DFT results

Crystal	Symmetry	System	Theory	Remark	E_form [eV]
B2 cesium bromide	-	neutral interstitial bromine, 32-atom supercell, Br-rich conditions	GGA-PBE	doubtful: it includes the strain energy of another functional's geometry	1.05
AlGaB4N6	P3m1, trigonal	neutral antisite aluminum on the gallium sublattice, supercell size: 48 atoms, reference: pure elements	MACE-MPA-0 (machine-learned potential)	-	-1.93
SnSi5Ge6	Pmm2, orthorhombic	neutral antisite tin on the germanium sublattice (site 4 of 4), supercell size: 24 atoms, reference: pure elements	MACE-MPA-0 (machine-learned potential)	-	0.35
SnGeSi4N8	Pm, monoclinic	neutral vacant silicon site (site 1 of 4), supercell size: 28 atoms, reference: pure elements	GGA-PBEsol	doubtful: it includes the strain energy of another functional's geometry	11.43